Calculated properties

HSE06 gives a barium atom occupying a hafnium lattice site complexed with a copper interstitial in monoclinic hafnium dioxide (P21/c) (charge 0, spin 1/2, about C1 symmetry, nucleus: Hf with 7 O at 2.06 to 2.22 Å and 1 Cu at 2.55 Å, 2.55 Å from the atom with the most spin) (remark: hardly checked against measurements for such a metal; the isotropic part lacks core polarization) a ¹⁷⁷Hf principal hyperfine coupling constant (smallest in magnitude) of -5.13 MHz, an intermediate-magnitude principal value of the ¹⁷⁷Hf hyperfine tensor of -5.44 MHz and a ¹⁷⁷Hf principal hyperfine coupling constant (largest in magnitude) of -6.19 MHz.